First-principles data

Compound	Space group	Theory	E<sub>f</sub> [eV atom⁻¹]
AlScCa<sub>2</sub>O<sub>5</sub>	Pnma	r2SCAN	-3.42
Gd7ScSi6O24	R3	r2SCAN	-3.44
InAlN2	Pna21	HSE06	-0.70
lutetium oxysulphide	P6<sub>3</sub>/mmc	r2SCAN	-3.45
IrNb3Mo2Te8	P1	r2SCAN+rVV10	-0.42
Cu<sub>5</sub>NiCa<sub>6</sub>As<sub>6</sub>	P-62m	HSE06	-0.87
Mo<sub>2</sub>Ti<sub>3</sub>GeC<sub>4</sub>	P6<sub>3</sub>/mmc	PBEsol	-0.66
Sn<sub>8</sub>Pd<sub>5</sub>	Pm-3m	r2SCAN	-0.29
ordered Ba<sub>0.5</sub>Ca<sub>0.5</sub>S	R-3m	r2SCAN	-2.39
OsMoC	P6<sub>3</sub>mc	r2SCAN	0.09
Zr7VNi8As8	Pm	r2SCAN	-0.89
Th2Ge2SiTe	Cmm2	r2SCAN	-0.89